compound	case	method	remark	magnitude of the cation off-centring relative to the anions, parallel to the surface, at the centre of the film [angstrom]	magnitude of the relative cation–anion displacement along the surface normal in the middle of the slab [angstrom]
slab model of the antipolar orthorhombic Pbca Hf0.5Zr0.5O2 (010) surface (free-standing, 4 cation layers)	indexing cell: 10.0 × 5.2 × 5.1 Å, cation order: alternating Hf/Zr planes, adsorbates: none	r²SCAN+rVV10	not checked against measurements	0.152	0.007
slab model of the antipolar orthorhombic Pbca ZrO2 (100) surface (free-standing, 7 cation layers)	orientation given in the axes of a 10.1 × 5.3 × 5.1 Å cell, both faces clean	r²SCAN+rVV10	not checked against measurements	0.026	0.004